DFT results

* V2Te3Se in C2/m: r2SCAN+rVV10 states at the Fermi level per eV per atom of its element (V 3d) 0.89, states at the Fermi level per eV per atom of its element (Te 5s) 0.008, states at the Fermi level per eV per atom of its element (Te 5p) 0.28, states at the Fermi level per eV per atom of its element (Se 4p) 0.15
* Ba2In2Sn5 in P4/mmm: r²SCAN plasma frequency 5.18 eV, rms Fermi velocity 8.25 ×10⁵ m/s, resistivity times mean free path 16.0 ×10⁻¹⁶ Ω m², lowest plasma frequency 4.07 eV, highest plasma frequency 5.66 eV, resistivity times mean free path along best axis 14.1 ×10⁻¹⁶ Ω m²